First-principles data

The reaction Si-N + H2 → Si-H + H-N of one molecule with one Si-N bond in amorphous hydrogenated silicon carbonitride (a-SiCN:H) containing 39 at.% hydrogen (Si36N22C28H54 model) (attack on Si (linked to 2 N, 2 C) with N leaving (linked to 1 H, 2 Si, at 121° and 123° to the breaking bond), for one representative linkage of 1.73 Å) was studied in transition-state theory on r²SCAN+rVV10 (remark: not checked against measurements; the glass is a bond-switching model; may be several orders of magnitude too high; no tunnelling or back reaction), where its common logarithm of the rate constant in s⁻¹ at T = 25 °C, given a molecule neighboring the bond equals -27.5 and its log10 of the reaction rate per bond in s⁻¹ at 25 °C, in equilibrium with the gas at 1 bar equals -32.2. Within binary-encounter-Bethe (BEB) theory on Hartree-Fock orbitals with an ωB97M-V threshold, gaseous ZnH(SH) (name: hydrido(sulfanyl)zinc) (remark: not checked against measurements) is found to have a total cross section for ionization by electron impact at 10 eV of 0.0487 Å², a total cross section for ionization by electron impact at 12 eV of 0.563 Å², a total cross section for ionization by electron impact at 15 eV of 1.71 Å², a total cross section for ionization by electron impact at 20 eV of 3.49 Å², a total cross section for ionization by electron impact at 30 eV of 5.62 Å² and a total cross section for ionization by electron impact at 50 eV of 7.15 Å². the gas-phase dissociative ionization e⁻ + AlMe2Cl → AlMeCl⁺ + CH3 + 2 e⁻ was studied in PBE0-D3(BJ)//ωB97X-D3(BJ) (remark: not checked against measurements), where its minimum energy thermochemically required for the reaction at 0 K equals 10.42 eV. Within scalar-relativistic LDA, an isolated pair of neutral Ti and Mn atoms (lowest electronic state found, head-on collision, by centre-of-mass energy) (remark: not checked against measurements) is found to have a distance of closest approach at 1 eV of 1.313 Å, a distance of closest approach at 3 eV of 1.277 Å, a distance of closest approach at 10 eV of 1.193 Å, a distance of closest approach at 30 eV of 1.061 Å, a distance of closest approach at 100 eV of 0.867 Å and a distance of closest approach at 300 eV of 0.685 Å. An O atom (bonded to 4 Zn at 1.91 to 2.00 Å) in amorphous In-Zn mixed oxide with a molar In-to-Zn ratio of 1:3 (sample 2, generated by quenching, no defect introduced) was studied in LAK on r²SCAN geometries (remark: such values missed their lab check; a learned potential made the glass), where its ¹⁷O quadrupole coupling constant (C_Q) equals -1.15 MHz. Within RPBE//rev-vdW-DF2, the elementary step CCHCHCCHC* + * → CCHCHC* + CHC* on Ru(0001) is found to have a forward barrier E_a,fwd, referenced to the adsorbed reactant of 1.13 eV. Within r²SCAN+rVV10, the etch step *IrO + *O → IrO2(g) (the Ir is an adatom, and takes O from the terrace) on Ir(111) with a terrace O coverage of 3.9 nm⁻² (lateral cell area of 1.02 nm²) (remark: not checked against measurements; a structure isn't fully relaxed; the open-shell product is less sure) is found to have a negative of the adsorption energy of the gaseous product in its most stable adsorbed form found of 4.28 eV. P migration by the interstitial mechanism in 4H-SiC (space group P63mc) (path: the lowest for long-range travel within one plane, charge -1) was studied in DD-r²SCAN (remark: a rival form or path lies close; not checked against measurements), where its migration volume (positive if pressure raises the barrier) equals -3.8 Å^3, its rate of change of the diffusion barrier with equibiaxial tensile strain in the (001) plane equals 174 meV/%, its smallest signed change in migration barrier per unit tensile strain over all orientations, uniaxial stress along [100] equals -21 meV/% and its upper limit over orientations of the slope of hopping barrier versus tensile strain, uniaxial loading along [100] equals 161 meV/%. Within GGA-PBEsol, a substitutional Cd impurity at the Ti site in C54-titanium disilicide (remark: not checked against measurements) is found to have a minimum principal component of the elastic dipole tensor (positive = expansive) of 4.2 eV, a second-largest principal component of the elastic dipole tensor (positive if the defect expands the lattice) of 7.9 eV and a largest principal value of the elastic dipole tensor (positive for lattice expansion) of 10.8 eV. the gas-phase reaction B(NiPr2)3 → B(NiPr2)2 + NiPr2 was studied in PBE0-D3(BJ) (remark: not checked against measurements), where its bond strength as the dissociation enthalpy at T = 298 K equals 373.8 kJ mol⁻¹ and its ΔS_rxn at 298 K and 1 bar equals 259 J/(mol K). Within B2GP-PLYP-D3(BJ)//ωB97X-D3(BJ), the gas-phase dissociative ionization e⁻ + Si2HCl5 → Si(SiCl3)Cl2 + H⁺ + 2 e⁻ (parent molecule: pentachlorodisilane) (remark: not checked against measurements) is found to have a minimum energy thermochemically required for the reaction at 0 K of 17.22 eV. CH3CH(CH3)NCH2 adsorbed on Ni/Si-terminated NiSi(111) was studied in rev-vdW-DF2, where its closest C(ads)–Si(surf) contact equals 1.95 Å, its closest N(ads)–Si(surf) contact equals 1.94 Å, its internal C-N bond length of the adsorbate equals 1.51 Å and its length of the C–C bond in the adsorbed state equals 1.52 Å. One Ar atom in amorphous Si4O5N2 (at one cell's lowest site, centred 3.15 Å from the nearest atom of the undisturbed glass, closest contact Ar to O 3.17 Å, at rest) was studied in r²SCAN+rVV10 (remark: a learned potential made the glass), where its maximum guest harmonic frequency in the frozen-host approximation equals 80 1/cm, its ω_harm of the guest (2nd highest mode, fixed host) equals 70 1/cm and its 3rd highest harmonic frequency of the guest (host atoms fixed) equals 50 1/cm. the S–Nb pair (neutral atoms, isolated) (lowest electronic state found, relative to the separated-atom limit) was studied in scalar-relativistic Hartree-Fock (remark: not checked against measurements), where its interaction energy ΔE_int at 0.2 Å equals 11832.0 eV, its interaction energy ΔE_int at 0.25 Å equals 7241.5 eV, its interaction energy ΔE_int at 0.3 Å equals 4744.6 eV, its interaction energy ΔE_int at 0.35 Å equals 3299.9 eV, its interaction energy ΔE_int at 0.4 Å equals 2373.0 eV and its interaction energy ΔE_int at 0.45 Å equals 1693.0 eV. Within scalar-relativistic ωB97M-V, an isolated pair of neutral Ca and Sb atoms (lowest electronic state found, head-on collision, by centre-of-mass energy) (remark: not checked against measurements) is found to have a distance of closest approach at 1000 eV of 0.605 Å and a distance of closest approach at 3000 eV of 0.4127 Å. The band of the antisymmetric C-H stretch of CH3 bonded to N (the lower in wavenumber of 2 such; one mode per cell) at the reacting site after the step N-H* + SiMe2(NMe2)2 → N-SiMe(NMe2)2* + CH4 on β-Si3N4(0001) with 6.0 NH2 and 6.0 NH per nm² (1.5 nm² cell) was studied in r²SCAN+rVV10 (remark: not checked against measurements; the product may have lower forms), where its out-of-plane IR intensity per cell equals 10 km/mol. Within r²SCAN, a Ga atom (bonded to 4 O; 3.30 Å from the defect) at an O vacancy holding one H (charge -1; as H on metal; the missing O was bonded to 1 Ga and 2 Zn; nearest metals Zn at 1.6 Å, Zn at 1.7 Å, Zn at 2.1 Å, Zn at 2.2 Å and Zn at 3.3 Å) in amorphous In-Ga-Zn-O (In:Ga:Zn = 1:1:4) (remark: such values missed their lab check; a learned potential made the glass; it may ionize in a larger cell; metals trap two of the electrons, and in HSE06 such forms are almost never as stable as charge +1; includes a lasting rearrangement of the glass) is found to have a ⁷¹Ga NMR quadrupolar coupling parameter C_Q of -7.5 MHz and an EFG tensor asymmetry of 0.45. The reaction Mo(CO)6 → Mo(CO)5* + CO* at a full inhibitor layer of isopropanol (bound by iPrOH → C3H7O* + ½ H2; 3.9 per nm²), less one molecule per cell, on bare Mo(110) (1.54 nm² cell) was studied in rev-vdW-DF2//r²SCAN+rVV10 (remark: not checked against measurements; the inhibitors move aside, over an unknown barrier), where its reaction energy to the adsorbed products, relative to the separated reactants equals -4.37 eV. A Zn atom (bonded to 4 O; 2.85 Å from the defect) at interstitial H (charge +1; as a hydroxyl; nearest metals Ga at 2.4 Å, Ga at 2.5 Å, Zn at 2.9 Å, Zn at 3.1 Å and Ga at 3.2 Å) in amorphous InGaZnO4 with a low mass density of 5.24 g cm⁻³ was studied in LAK on r²SCAN geometries (remark: such values missed their lab check; a learned potential made the glass), where its nuclear quadrupole coupling constant C_Q of ⁶⁷Zn equals 21.6 MHz. the dissociative attachment process e + YF3 → F⁻ + YF2 in the gas phase was studied in r²SCAN-D4//ωB97X-D3(BJ) (remark: not checked against measurements), where its minimum energy thermochemically required for the reaction at 0 K equals 3.35 eV. An O atom (bonded to 2 Ga and 1 Zn; to 1 In, 2 Ga and 1 Zn without the defect; 3.73 Å from the defect) at an O vacancy (charge 0; the missing O was bonded to 2 In and 1 Ga; nearest metals In at 1.6 Å, In at 1.8 Å, Ga at 2.8 Å, In at 3.2 Å and In at 3.9 Å) in amorphous In-Ga-Zn oxide (In:Ga:Zn = 4:1:1) was studied in LAK on r²SCAN geometries (remark: such values missed their lab check; a learned potential made the glass; includes a lasting rearrangement of the glass), where its ¹⁷O quadrupole coupling constant (C_Q) equals 4.32 MHz. layered hexagonal (held flat) Al0.75Sc0.25N with Gd on 12.5% of the cation sites (stress-free, one quasi-random Al30Sc12Gd6N48 cell) was studied in LDA (remark: the same calculation in HSE06 missed its lab check; 4f levels left out), where its theoretical energy band gap (counting any defect levels) equals 1.3 eV. the gas-phase abstraction Ni(dmap)2 + H → Ni(CH3N(CH2)CH2CH(CH3)O)(dmap) + H2 (dmap: 1-dimethylamino-2-propoxide) was studied in transition-state theory with Eckart tunneling on ωB97M-V//ωB97X-D3(BJ) (remark: not checked against measurements; spin-contaminated), where its log10 of the high-pressure-limit rate constant (cm³ molecule⁻¹ s⁻¹) at 100 °C equals -14.7, its log10 of the high-pressure-limit rate constant (cm³ molecule⁻¹ s⁻¹) at 200 °C equals -13.9, its log10 of the high-pressure-limit rate constant (cm³ molecule⁻¹ s⁻¹) at 300 °C equals -13.3 and its log10 of the high-pressure-limit rate constant (cm³ molecule⁻¹ s⁻¹) at 400 °C equals -12.8. O at the Σ7 (321)[-111] symmetric tilt grain boundary in bcc W (1.06 solute atoms per nm²) was studied in RPBE (remark: the same calculation in r2SCAN missed its lab check), where its lowest segregation energy E_seg,min with respect to the most stable solute site in bulk W (negative if bound) equals -2.84 eV. Within r²SCAN on r²SCAN+rVV10 geometries, a vacuum-separated HfO2 (-101) slab containing 8 cation layers and constructed from the monoclinic structure (space group P21/c) (double-sided NH3 adsorption, 3 per side per 35 Å² cell) (remark: not checked against measurements) is found to have a surface energy (mean of both faces, relative to the crystal and free NH3 at 0 K) of 0.3 J/m2, an energy with respect to the bulk monoclinic (P21/c) phase and isolated NH3 at 0 K of 87.3 meV per cation and an adsorption energy per NH3 relative to the bare film (negative if favorable) of -0.933 eV. An O atom (of a hydroxyl; neighbours Zn at 2.04 Å (which has 5 O), Zn at 2.05 Å (4 O), Ga at 2.11 Å (5 O); H at 0.974 Å; 0.97 Å from the defect) at interstitial H (charge -1; as a hydroxyl; nearest metals Zn at 2.5 Å, Zn at 2.6 Å, Zn at 2.7 Å, Ga at 2.8 Å and Ga at 2.8 Å) in amorphous In-Ga-Zn-O (In:Ga:Zn = 1:3:6) was studied in LAK ΔSCF on r²SCAN geometries (remark: a learned potential made the glass; metals trap two of the electrons, and in HSE06 such forms are almost never as stable as charge +1; without the cell's charged background, about 0.2 eV higher per unit of positive charge), where its O 1s core-level binding energy shift relative to the O average in the defect-free film equals 1.60 eV. the aqueous cleavage of the Si-O bond of Si(OH)2-O in the ring Si(OH)2O(SiH2O) (a cluster model of strained SiO2) by HF with H3O⁺ (associative alternative to the most favorable pathway found, 1 M etchant as a preformed complex, 3 added explicit waters) was studied in LC-ωPBE-D3(BJ)/SMD//B3LYP-D4 (remark: this method missed its lab check; a structure keeps a stray imaginary mode), where its effective activation Gibbs energy at 25 °C (maximum rise above the lowest preceding minimum, reactants included) equals 40.3 kJ mol⁻¹. Rh(C2H5)(PF3)2/RhAl(110) with mixed Al/Rh termination was studied in r²SCAN+rVV10//rev-vdW-DF2 (remark: the same calculation in rev-vdW-DF2 missed its lab check), where its formation energy E_f with respect to solid rhodium and gaseous CH4, HF, PH3 and H2 equals -4.23 eV. As-doped Si3Ge (P-4m2, 6.25% of Ge sites substituted, 7.5×10²⁰ cm⁻³) (ordered alloy, periodically repeated neutral dopants, lattice constants fixed at the undoped r2SCAN values, no SOC) was studied in r²SCAN (remark: not checked against measurements), where its VBM shift upon doping, with host-core alignment equals -0.058 eV, its fraction of spectral weight preserved at the valence band edge equals 99 %, its As share of the VB edge equals 1.5 %, its dopant-induced CB edge shift (host-core reference) equals -0.110 eV, its unfolded spectral weight of the conduction band minimum equals 94 % and its As character at the bottom of the conduction band equals 5.3 %. the P–Ca pair (neutral atoms, isolated) (lowest state identified, atoms colliding head-on, vs. initial relative kinetic energy) was studied in scalar-relativistic MP2 (remark: not checked against measurements), where its distance of closest approach at 1 eV equals 1.996 Å, its distance of closest approach at 3 eV equals 1.806 Å, its distance of closest approach at 10 eV equals 1.520 Å, its distance of closest approach at 30 eV equals 1.230 Å, its distance of closest approach at 100 eV equals 0.954 Å and its distance of closest approach at 300 eV equals 0.686 Å. Within HSE06-D3(BJ)//r²SCAN+rVV10, the reaction O-H* + Ge2H6 → O-GeH2(GeH3)* + H2 on dried a-SiO2 with strained, exposed Si sites and 1.4 free OH/nm² (lateral cell area: 1.45 nm²) (remark: r2SCAN+rVV10 missed its lab check on barriers; one patch of a glass that a learned potential made; the slab has a lower form) is found to have an activation barrier from the adsorbed state of 2.10 eV and an apparent barrier (transition state vs. separated reactants) of 1.41 eV. Within r²SCAN, a substitutional Si atom in metallic rhodium (space group Fm-3m, No. 225) is found to have a relaxation volume V_rel calculated with a supercell of 216 lattice sites of -1.9 Å^3, a d_min(defect–Rh) of 2.66 Å and a Bader charge on the Si point-defect atom of 0.66 e.